DFT results

PBEsol ΔSCF on r2SCAN+rVV10 geometries predicts that an F atom (bonded to C; F-C 1.32 Å; one of 2 alike) of intact adsorbed hexafluoroacetylacetone (enol) on bare monoclinic HfO2(001) (coverage 0.95 per nm²) (remark: not checked against measurements; the surface is metastable, as it has a lower form; at best metastable, as a reacted form is lower; a bond of the surface opens) has a core-level F 1s binding-energy shift (relative to F bonded to C in gaseous Hhfac, a mean over 3 such atoms) of -0.31 eV.